Computed values

According to DFT-r2SCAN, Zn4CuLa in P-6m2 has a G-modulus of 42.5 GPa, an elastic modulus of 110 GPa, a Poisson's ratio ν of 0.29, a density of 7.41 g/cm³, a modulus of hydrostatic compression of 86.7 GPa and a Ranganathan–Ostoja-Starzewski anisotropy index of 0.28.

As measured, FePS (P21/c) has a density of 4.84 g/cm³ (arsenopyrite type, 298 K, X-ray density). At the DFT-r2SCAN level, FePS in P21/c shows a G-modulus of 150 GPa, an elastic modulus of 349 GPa, a Poisson's ratio ν of 0.16, a density of 5.06 g/cm³, a modulus of hydrostatic compression of 169 GPa and a Ranganathan–Ostoja-Starzewski anisotropy index of 0.26.

Measurements on ZnO (P63mc) find a Young's modulus of 123.5 GPa (polycrystal, 298 K) and a bulk modulus of 139.4 GPa (adiabatic). Measurements on ZnO (wurtzite, P63mc) find a Poisson's ratio of 0.35 (single crystal, average computed from measured stiffnesses). Measurements on ZnO (zincite, P63mc) find a shear modulus of 46.8 GPa (single crystal, 298 K) and a density of 5.68 g/cm³ (from specific gravity). According to DFT-r2SCAN, ZnO in P3m1 has a G-modulus of 41.4 GPa, an elastic modulus of 114 GPa, a Poisson's ratio ν of 0.37, a density of 5.73 g/cm³, a modulus of hydrostatic compression of 150 GPa and a Ranganathan–Ostoja-Starzewski anisotropy index of 0.81.

At the DFT-r2SCAN level, Mn3YSi2 in C2/m shows a G-modulus of 56.6 GPa, an elastic modulus of 137 GPa, a Poisson's ratio ν of 0.21, a density of 5.28 g/cm³, a modulus of hydrostatic compression of 77.5 GPa and a Ranganathan–Ostoja-Starzewski anisotropy index of 1.6.

At the DFT-r2SCAN level, ZnNi3Sc4 in P4/mmm shows a G-modulus of 44.8 GPa, an elastic modulus of 118 GPa, a Poisson's ratio ν of 0.32, a density of 5.38 g/cm³, a modulus of hydrostatic compression of 107 GPa and a Ranganathan–Ostoja-Starzewski anisotropy index of 0.07.

According to DFT-r2SCAN, La3N2Se in P-3m1 has a G-modulus of 54.3 GPa, an elastic modulus of 139 GPa, a Poisson's ratio ν of 0.28, a density of 6.74 g/cm³, a modulus of hydrostatic compression of 105 GPa and a Ranganathan–Ostoja-Starzewski anisotropy index of 0.17.

At the DFT-r2SCAN level, ordered ScTe0.75Se0.25 in Cmmm shows a G-modulus of 33.1 GPa, an elastic modulus of 86.0 GPa, a Poisson's ratio ν of 0.30, a density of 5.49 g/cm³, a modulus of hydrostatic compression of 70.9 GPa and a Ranganathan–Ostoja-Starzewski anisotropy index of 1.9.

At the DFT-r2SCAN level, Pd6NbSc in P4/mmm shows a G-modulus of 89.1 GPa, an elastic modulus of 230 GPa, a Poisson's ratio ν of 0.29, a density of 10.4 g/cm³, a modulus of hydrostatic compression of 186 GPa and a Ranganathan–Ostoja-Starzewski anisotropy index of 0.28.

At the DFT-r2SCAN level, Ti3Fe2Ni in P4/mmm shows a G-modulus of 68.4 GPa, an elastic modulus of 177 GPa, a Poisson's ratio ν of 0.30, a density of 6.54 g/cm³, a modulus of hydrostatic compression of 145 GPa and a Ranganathan–Ostoja-Starzewski anisotropy index of 0.10.

At the DFT-r2SCAN level, Na2GeTeO6 in P-31c shows a G-modulus of 49.3 GPa, an elastic modulus of 126 GPa, a Poisson's ratio ν of 0.28, a density of 4.75 g/cm³, a modulus of hydrostatic compression of 84.7 GPa and a Ranganathan–Ostoja-Starzewski anisotropy index of 1.6.

At the DFT-r2SCAN level, BaCu2Si3 in Cmcm shows a G-modulus of 49.0 GPa, an elastic modulus of 122 GPa, a Poisson's ratio ν of 0.25, a density of 5.08 g/cm³, a modulus of hydrostatic compression of 79.7 GPa and a Ranganathan–Ostoja-Starzewski anisotropy index of 0.13.

According to r²SCAN+rVV10, Ba4RhCu2Zn in P-6m2 has a G-modulus of 5.4 GPa, an elastic modulus of 14.9 GPa, a Poisson's ratio ν of 0.37, a density of 4.93 g/cm³, a modulus of hydrostatic compression of 17.9 GPa and a Ranganathan–Ostoja-Starzewski anisotropy index of 6.5.

According to DFT-r2SCAN, Gd3NSe3 in Pnma has a G-modulus of 31.5 GPa, an elastic modulus of 80.7 GPa, a Poisson's ratio ν of 0.28, a density of 7.17 g/cm³, a modulus of hydrostatic compression of 60.9 GPa and a Ranganathan–Ostoja-Starzewski anisotropy index of 0.41.

At the r²SCAN+rVV10 level, NiK2As2 in Cmcm shows a G-modulus of 15.2 GPa, an elastic modulus of 38.3 GPa, a Poisson's ratio ν of 0.26, a density of 3.71 g/cm³, a modulus of hydrostatic compression of 26.3 GPa and a Ranganathan–Ostoja-Starzewski anisotropy index of 0.98.

According to r²SCAN+U, Mn2Sb2O7 in Fd-3m has a G-modulus of 97.4 GPa, an elastic modulus of 246 GPa, a Poisson's ratio ν of 0.26, a density of 5.89 g/cm³, a modulus of hydrostatic compression of 174 GPa and a Ranganathan–Ostoja-Starzewski anisotropy index of 0.01.

At the DFT-r2SCAN level, BiPd6Ba12 in Im-3 shows a G-modulus of 10.6 GPa, an elastic modulus of 26.7 GPa, a Poisson's ratio ν of 0.26, a density of 5.56 g/cm³, a modulus of hydrostatic compression of 18.4 GPa and a Ranganathan–Ostoja-Starzewski anisotropy index of 0.28.

At the DFT-r2SCAN level, Al12PdLa4 in Im-3m shows a G-modulus of 58.9 GPa, an elastic modulus of 140 GPa, a Poisson's ratio ν of 0.19, a density of 4.59 g/cm³, a modulus of hydrostatic compression of 75.6 GPa and a Ranganathan–Ostoja-Starzewski anisotropy index of 0.04.

When Na2S2O6·2H2O (Pnma) is measured, the density is 2.189 g/cm³. At the DFT-r2SCAN level, Na2S2O6·2H2O in Pnma shows a G-modulus of 15.9 GPa, an elastic modulus of 39.7 GPa, a Poisson's ratio ν of 0.25, a density of 2.22 g/cm³, a modulus of hydrostatic compression of 26.1 GPa and a Ranganathan–Ostoja-Starzewski anisotropy index of 0.30.

At the DFT-r2SCAN level, Pt3Co4Fe in Immm shows a G-modulus of 93.5 GPa, an elastic modulus of 246 GPa, a Poisson's ratio ν of 0.32, a density of 14.1 g/cm³, a modulus of hydrostatic compression of 222 GPa and a Ranganathan–Ostoja-Starzewski anisotropy index of 0.67.

At the DFT-r2SCAN level, Ir2Y2Ca in P4/mbm shows a G-modulus of 29.2 GPa, an elastic modulus of 79.4 GPa, a Poisson's ratio ν of 0.36, a density of 8.79 g/cm³, a modulus of hydrostatic compression of 93.4 GPa and a Ranganathan–Ostoja-Starzewski anisotropy index of 0.55.

According to DFT-r2SCAN, RhCo4Sc5 in P4/mmm has a G-modulus of 67.0 GPa, an elastic modulus of 167 GPa, a Poisson's ratio ν of 0.24, a density of 5.96 g/cm³, a modulus of hydrostatic compression of 109 GPa and a Ranganathan–Ostoja-Starzewski anisotropy index of 0.11.

According to r²SCAN+U, Ba2Mn3Se6O18 in P21/c has a G-modulus of 25.9 GPa, an elastic modulus of 65.9 GPa, a Poisson's ratio ν of 0.27, a density of 4.50 g/cm³, a modulus of hydrostatic compression of 42.7 GPa and a Ranganathan–Ostoja-Starzewski anisotropy index of 0.91.

At the DFT-r2SCAN level, Pd5Fe3 in Cmmm shows a G-modulus of 65.6 GPa, an elastic modulus of 176 GPa, a Poisson's ratio ν of 0.34, a density of 10.3 g/cm³, a modulus of hydrostatic compression of 180 GPa and a Ranganathan–Ostoja-Starzewski anisotropy index of 0.70.

According to DFT-r2SCAN, Al6Pt4Ca in P-6m2 has a G-modulus of 44.8 GPa, an elastic modulus of 122 GPa, a Poisson's ratio ν of 0.36, a density of 8.87 g/cm³, a modulus of hydrostatic compression of 143 GPa and a Ranganathan–Ostoja-Starzewski anisotropy index of 0.21.